RuPt2Ni2Al5 [P4mm], (110) surface plane, film thickness 6.4 Å by HSE => calculated band gap 0.00 eV
La2PtAl6Si4 [R-3m] by GGA-PBEsol => density of states within about 0.4 eV of the Fermi level 0.300 states/eV per atom, shear modulus (Hill average) 47.10 GPa, Young's modulus (Hill average) 120.1 GPa, elastic constant C11 159.3 GPa, elastic constant C12 54.52 GPa, elastic constant C13 55.92 GPa
AgCu6 [Immm], (110) surface plane, film thickness 8.4 Å by GGA-PBEsol => work function 4.85 eV
TlAuSe [C2/m], point defect Cl_Se, 1 in every 12 substituted by r²SCAN (remark: doubtful: the average over energy may be far from the value at the Fermi level itself, and can even change the other way) => density of states within about 0.4 eV of the Fermi level 0.116 states/eV per atom
LaB2C [R-3m] by GGA-PBEsol => calculated band gap 0.00 eV
Mg4PtPdGe2, (11-20)-oriented film, ~9 Å thick by AM05 => work function 3.78 eV
GaAlO2 [R-3m], point defect N_O, 1 in every 14 substituted by r²SCAN => substitution energy 4.71 eV
Ta5CrC6 [P-1], point defect C_i^{×}, supercell of 36 atoms by r2SCAN+rVV10 => density of states within about 0.4 eV of the Fermi level 0.282 states/eV per atom, spin polarisation near the Fermi level 4.54 %, net spin moment of the cell 6.82 μB, largest spin moment on one atom 2.389 μB
CsCdN3O6 [R3], point defect V_N^{×}, supercell of 33 atoms by SCAN+rVV10 => net spin moment of the cell 1 μB, largest spin moment on one atom 0.443 μB
La3AgO6 [P2/m], (110) surface plane, film thickness 9.5 Å by GGA-PBEsol => electron affinity 4.32 eV
La5Sn3I [P63/mcm], point defect Te_I, 1 in every 4 substituted by r2SCAN+SOC (remark: doubtful: it includes the strain energy of another functional's geometry) => substitution energy -0.53 eV
CoNi2Ga6 [P-3m1] by HSE => density of states within about 0.2 eV of the Fermi level 0.378 states/eV per atom